First-principles data

Task: estimate the r2SCAN meta-GGA result for Si (Fd-3m) with S on 0.781% of the Si sites (3.9×10²⁰ cm⁻³) (periodic array of neutral dopants, at the undoped r2SCAN lattice, no spin-orbit coupling) (remark: not checked against measurements; a negative gap means that bands overlap; its carriers are neither clearly free nor bound).
Answer: computed gap between occupied and unoccupied bands of the doped supercell at the sampled k-points -0.010 eV

Q: What does r2SCAN meta-GGA give for In2O3 (Ia-3) with Se on 1.04% of the O sites (4.8×10²⁰ cm⁻³) (periodic array of neutral dopants, at the undoped r2SCAN lattice, no spin-orbit coupling) (remark: not checked against measurements; other states lie between the host-like edges)?
A: The computed gap between occupied and unoccupied bands of the doped supercell at the sampled k-points is 1.021 eV.

Q: What does HSE06 on r2SCAN geometries give for SiGe:Se (F-43m, [Se] = 1.5×10²¹ cm⁻³, 6.25% of the Ge sublattice) (ordered alloy, periodic array of neutral dopants, at the undoped r2SCAN lattice, no spin-orbit coupling) (remark: not checked against measurements; its carriers are neither clearly free nor bound)?
A: The computed gap between occupied and unoccupied bands of the doped supercell at the sampled k-points is 0.081 eV.

Task: estimate the LAK on r2SCAN geometries result for Zn2SnO4 (P4122) with 12.5% Si substitution for Sn (1.5×10²¹ cm⁻³) (periodic array of neutral dopants, at the undoped r2SCAN lattice, no spin-orbit coupling) (remark: not checked against measurements; other states lie between the host-like edges).
Answer: computed gap between occupied and unoccupied bands of the doped supercell at the sampled k-points 2.143 eV

Task: estimate the HSE06 on r2SCAN geometries result for the Fd-3m silicon host with titanium impurities at 3.12% occupancy of the Si site (1.5×10²¹ cm⁻³) (periodic array of neutral dopants, at the undoped r2SCAN lattice, no spin-orbit coupling) (remark: not checked against measurements; other states lie between the host-like edges).
Answer: computed gap between occupied and unoccupied bands of the doped supercell at the sampled k-points 1.158 eV